Simulation summary

At the DFT (PBEsol) level, Hf2ZrTiO8 (space group I-4) (remark: doubtful: the cell and its end members may not have kept one structure) shows an energy of mixing from HfZrO4 and HfTiO4 in the I41/a structure of 3.660 meV/atom.